DFT results

- Ni-site P at the [1-10] symmetric tilt Σ3 (112) grain boundary in CsCl-type NiAl, A = 0.80 nm² per solute: PBEsol (remark: not checked against measurements) E_seg,min (from a substitutional site in bulk NiAl, negative if bound) -0.76 eV